First-principles data

[LAK on r²SCAN geometries] InGaZnO4 in the amorphous state, O atom (bonded to 2 Ga and 1 Zn; to 1 In, 2 Ga and 1 Zn without the defect; 3.09 Å from the defect) at an O vacancy (charge +2; the missing O was bonded to 2 Ga and 1 Zn; nearest metals Zn at 1.9 Å, Ga at 2.1 Å, Ga at 2.7 Å, In at 3.6 Å and Ga at 3.8 Å) (remark: such values missed their lab check; a learned potential made the glass; includes a lasting rearrangement of the glass; the sign means little, as η is near 1): ¹⁷O quadrupole coupling C_Q (eQV_zz/h) = 4.35 MHz